Task: estimate the PET-OMAD-S (machine-learned potential) result for GeSi<sub>2</sub>N<sub>4</sub> [#6] (-1% uniaxial strain parallel to [010]).
Answer: strain energy 1.495 meV atom⁻¹ and stress along the uniaxial loading direction (positive for tension) -4.291 GPa

Task: estimate the PBE+D3(BJ) result for CuSn3O4 [P4mm].
Answer: formation enthalpy -1.10 eV per atom